Calculated properties

bare Al(111), surface Al atom (bonded to 9 Al, and to O of the adsorbate; 0.1 Å above the adsorbate-free surface's top heavy atom) beside reacted RuO4 (split into O3Ru (on Al) and O (on Al)), coverage 0.91 per nm² by r²SCAN on r²SCAN+rVV10 geometries (remark: other products may be lower) => Bader effective charge of aluminum in the ground state 0.68 e, Bader charge of Al with the core hole (hole charge included) -0.47 e
amorphous Al₂O₃ bearing 7.2 OH groups per square nanometer, surface Al atom (bonded to 5 O, and to N of the adsorbate; 1.8 Å below the adsorbate-free surface's top heavy atom) beside intact adsorbed W(NtBu)2(NMe2)2, at a coverage of 0.45/nm² by r²SCAN on r²SCAN+rVV10 geometries (remark: one small patch, and a learned potential made the glass; the surface is metastable, as it has a lower form; at best metastable, as a reacted form is lower) => Bader effective charge of aluminum in the ground state 2.50 e, Bader charge of Al with the core hole (hole charge included) 2.91 e